DFT results

* methylated amorphous SiO2 (a model of SiOCH), with 2.8 Si-CH3 and 1.4 OH per nm², reaction O-H* + Ru(acac)2(CO)2 → O-Ru(acac)(CO)2* + Hacac (Ru(acac)2(CO)2 = bis(acetylacetonato)dicarbonylruthenium) at a full inhibitor layer of acetic acid (bound by AcOH + OH* → C2H3O2* + H2O; 0.7 per nm²), 1.45 nm² cell, gas at 10 Pa: transition-state theory on r2SCAN+rVV10 (remark: not checked against measurements; from a constrained structure, not a true saddle; one patch of a glass that a learned potential made; the slab may have a lower form; the top may be a constrained point on the way into the layer; with estimated vibrations) log10 of the reverse rate constant in s⁻¹ (250 °C) 8.3, log10 of the reaction probability per collision (250 °C) -17.7
* (-111) facet of monoclinic HfO2 bearing 2.3 terminal and 2.3 bridging hydroxyl (OH) groups per square nanometer, reaction O-H* + HfCp(NMe2)3 → O-Hf(C5H5)(NMe2)2* + HNMe2 (HfCp(NMe2)3 = (cyclopentadienyl)tris(dimethylamido)hafnium), cell footprint 1.31 nm², gas pressure set to 10 Pa: transition-state theory on HSE06-D3(BJ)//r2SCAN+rVV10 (remark: r2SCAN+rVV10 missed its lab check on sticking probabilities; a lower path may exist) log10 of the reverse rate constant in s⁻¹ (250 °C) 9.7, log10 of the reaction probability per collision (250 °C) 0.0
* hydroxylated w-ZnO(0001) with 5.6 bridging OH nm⁻², reaction MoF6 → MoF5* + F*, cell footprint 1.08 nm², gas pressure set to 10 Pa: transition-state theory on r2SCAN+rVV10 (remark: this method missed its lab check on sticking probabilities; other bonds change too; the polar slab has an unscreened field) log10 of the reverse rate constant in s⁻¹ (250 °C) 8.1
* bare Ru(0001), reaction Hf(MeCp)2Me2 → C14H19Hf* + H* (by C-H scission; Hf(MeCp)2Me2 = dimethylbis(methylcyclopentadienyl)hafnium) at a full inhibitor layer of (dimethylamino)trimethylsilane (bound by SiMe3(NMe2) → SiC5H14N* + ½ H2; 1.9 per nm²), less one molecule per cell,, 1.57 nm² cell, gas at 10 Pa: transition-state theory on optB88-vdW//r2SCAN+rVV10 (remark: not checked against measurements; an unconfirmed saddle; other bonds change too; with estimated vibrations) log10 of the reverse rate constant in s⁻¹ (250 °C) 7.9